DFT results

SrCo2Nb2O8 (I41/acd) by r²SCAN+U => volume per atom 13.3 Å³ per atom
CuMg2V2O8 (P21/c) by r²SCAN+U => ΔE_f -2.40 eV per atom
antiperovskite K3OBr by DFT-HSE06 => theoretical minimum direct energy gap 2.20 eV
CePdCuSi2 (I-4m2) by DFT-r2SCAN => ΔE_f -0.78 eV per atom
FeSi23O48 (C2) by DFT-r2SCAN => bulk modulus K 38 GPa
ordered Mg0.5Cd0.5SiP2 (I-4) by DFT-HSE06 => theoretical minimum direct energy gap 2.11 eV
Sr3W2O9 (C2/c) by py-sc-fermi, on r²SCAN's energies with HSE06's band edges => log10 of the free electron concentration in cm⁻³ at room temperature 10.9, depth of the electron chemical potential below the bottom of the conduction band at room temperature 0.52 eV
ordered CaZr0.75Ti0.25O3(001) (I4mm) by r²SCAN+rVV10 (remark: may be polar) => surface energy σ 1.25 J/m2
ordered CuGaTe1.5S0.5(101) (C2) by DFT-r2SCAN (remark: on (101), C next to Ga, H to S) => energy of dissociatively adsorbed CH4 with adjacent fragments, using the r²SCAN functional 1.09 eV
Hf2ZrN4 (Cmcm) by r²SCAN+rVV10 => ΔE_f -1.93 eV per atom
Y2Ni2In (P4/mbm) by DFT-r2SCAN => ΔE_f -0.50 eV per atom
strontium plumbate(012) (P-1) by DFT-r2SCAN => surface energy σ 0.69 J/m2
Au(SO3)Cl (P-1) by r²SCAN+rVV10 => crystal density 5.10 g/cc, E_hull (compound itself excluded from the hull) 171 meV/atom, crystal binding energy relative to isolated atoms 3.50 eV per atom
Ca3NiMnO6(11-20) (R-3c) by DFT-r2SCAN => r2SCAN-calculated chlorine adsorption energy ΔE_Cl -0.81 eV
Zn2AlO2N (Cmc21) by DFT-HSE06 => volume per atom 11.3 Å³ per atom
V5Al2C3 (R-3m) by DFT-r2SCAN => crystal density 5.08 g/cc, E_hull (compound itself excluded from the hull) 3 meV/atom, crystal binding energy relative to isolated atoms 5.94 eV per atom, electronic DOS g(E_F) 0.50 per eV per atom